Simulation summary

formula; symmetry; system; method; remark; highest phonon wavenumber at q = 0 (without LO–TO splitting) [cm-1]
Ni₄Lu₃YSb₄; P4̄3m; at 12 GPa; DFT (PBEsol); without LO-TO splitting; 260